| crystal | space group | theory | result | experiment |
|---|---|---|---|---|
| Dy2BiN | P4/nmm | DFT (PBEsol) | mean linear thermal expansion coefficient at 300 K (full QHA, PBEsol) 10.1 10⁻⁶/K; magnitude ratio of negative to positive mode contributions to the CTE at 300 K (PBEsol) 0.0 % | - |
| FeSi-type ZrSb | - | PBEsol, fully quasi-harmonic | mean linear thermal expansion coefficient at 300 K (full QHA, PBEsol) 9.2 10⁻⁶/K | - |
| ThB12 | Fm-3m | DFT (PBEsol) | mean linear thermal expansion coefficient at 300 K (full QHA, PBEsol) 4.2 10⁻⁶/K; magnitude ratio of negative to positive mode contributions to the CTE at 300 K (PBEsol) 0.0 % | - |
| AgCd | Pnma | PBEsol, fully quasi-harmonic | mean linear thermal expansion coefficient at 300 K (full QHA, PBEsol) 26.2 10⁻⁶/K | AgCd (cubic, Pm-3m): linear thermal expansion coefficient = 20 10⁻⁶/K (298 K) |
| CuPt-ordered In2SbAs | R3m | PBEsol, fully quasi-harmonic | mean linear thermal expansion coefficient at 300 K (full QHA, PBEsol) 5.6 10⁻⁶/K | - |
| DyRhBi | F-43m | DFT (PBEsol) | mean linear thermal expansion coefficient at 300 K (full QHA, PBEsol) 11.5 10⁻⁶/K; magnitude ratio of negative to positive mode contributions to the CTE at 300 K (PBEsol) 0.0 % | - |
| LiF | Fm-3m | PBEsol, fully quasi-harmonic | mean linear thermal expansion coefficient at 300 K (full QHA, PBEsol) 46.6 10⁻⁶/K | linear thermal expansion coefficient = 33.2 10⁻⁶/K (cubic, 298 K) |
| B2 YZn | Pm-3m | DFT (PBEsol) | mean linear thermal expansion coefficient at 300 K (full QHA, PBEsol) 12.3 10⁻⁶/K; magnitude ratio of negative to positive mode contributions to the CTE at 300 K (PBEsol) 2 %; absolute value of the temperature derivative of pressure at constant volume and 300 K, calculated with PBEsol 2.31 MPa/K | - |
| LaBC5 | Amm2 | DFT (PBEsol) | mean linear thermal expansion coefficient at 300 K (full QHA, PBEsol) 5.4 10⁻⁶/K; magnitude ratio of negative to positive mode contributions to the CTE at 300 K (PBEsol) 0.0 % | - |
| ZnHf(BO3)2 | R-3 | PBEsol, fully quasi-harmonic | mean linear thermal expansion coefficient at 300 K (full QHA, PBEsol) 7.4 10⁻⁶/K | - |
| MgB4 | Pnma | DFT (PBEsol) | mean linear thermal expansion coefficient at 300 K (full QHA, PBEsol) 6.4 10⁻⁶/K; magnitude ratio of negative to positive mode contributions to the CTE at 300 K (PBEsol) 0.0 % | - |
| BaTaNbO6 | P63 | DFT (PBEsol) | mean linear thermal expansion coefficient at 300 K (full QHA, PBEsol) 4.8 10⁻⁶/K; magnitude ratio of negative to positive mode contributions to the CTE at 300 K (PBEsol) 32 % | - |
| NaTi3N4 | C2/m | PBEsol, fully quasi-harmonic | mean linear thermal expansion coefficient at 300 K (full QHA, PBEsol) 13.4 10⁻⁶/K | - |
| Ca4Sb3 | I-43d | DFT (PBEsol) | mean linear thermal expansion coefficient at 300 K (full QHA, PBEsol) 19.5 10⁻⁶/K; magnitude ratio of negative to positive mode contributions to the CTE at 300 K (PBEsol) 0.0 % | - |
| RbDyO2 | R-3m | DFT (PBEsol) | mean linear thermal expansion coefficient at 300 K (full QHA, PBEsol) 14.3 10⁻⁶/K; spread of the three axial thermal expansion coefficients at 300 K (PBEsol) 6.6 10⁻⁶/K | - |
| Dy2NiAs2 | P63/mmc | DFT (PBEsol) | mean linear thermal expansion coefficient at 300 K (full QHA, PBEsol) 8.1 10⁻⁶/K; PBEsol magnitude of the mean linear thermal expansivity at T = 300 K 7.7 10⁻⁶/K | - |